Q: What does DFT-r2SCAN give for InAl3P2Sb2 [No. 160]?
A: The CBM effective mass is 0.14 m_0.

Q: What does DFT-PBE give for V2STe2 [P3m1] (-3.6% biaxial strain in the (0001) plane, other dimensions held) (remark: doubtful)?
A: The mean density of states in a window of roughly ±0.4 eV centred on E_F is 0.620 states/eV per atom, the maximum atom-resolved spin moment is 0.876 μB and the total energy per atom referenced to zero strain is 42.79 meV/atom.

Task: estimate the DFT (LDA) result for a 2D sheet of GeBiSbTe4.
Answer: calculated energy band gap 0.25 eV

Q: What does PET-OMAD-S (machine-learned potential) give for Sn3Si [P-4m2] (-4.5% biaxial strain in the (100) plane)?
A: The total energy per atom referenced to zero strain is 31.13 meV/atom and the mean biaxial stress (tension positive) is -3.415 GPa.

Q: What does MACE-MPA-0 (machine-learned potential) give for wurtzite GaSb [P63mc]?
A: The wavenumber of the lowest-lying optical phonon at the Brillouin zone centre (negative if imaginary) is 47.64 cm⁻¹.

Task: estimate the DFT-PBEsol result for NiCuAl4 [No. 123].
Answer: formation energy -0.23 eV per atom

Task: estimate the GFN1-xTB (tight binding) result for alpha-titanium (+1% biaxial strain parallel to (0001)) (remark: without LO-TO splitting).
Answer: highest phonon wavenumber at q = 0 (without LO–TO splitting) 302 cm⁻¹

Task: estimate the WC result for HgBe3S3Se [No. 156].
Answer: formation energy -0.70 eV per atom

Q: What does DFT-r2SCAN give for Os2B3C [Pmn21] (at 8 GPa)?
A: The mean density of states in a window of roughly ±0.4 eV centred on E_F is 0.342 states/eV per atom.

Task: estimate the MACE-MPA-0 (machine-learned potential) result for CaZn3O4 [Pm].
Answer: volume per atom 13.7 Å^3/atom

Task: estimate the DFT-PBEsol result for CoAg [No. 65].
Answer: formation energy 0.50 eV per atom

Q: What does DFT-PBE give for Hf3WSi2 [No. 5]?
A: The calculated energy band gap is 0.00 eV.